Computed values

restructured clean m-HfO2(001) after substituting 2 Br for each of 0.9 O atoms per nm², 1.05 nm² supercell; r²SCAN+rVV10; number of broken back bonds in the cell: 0.0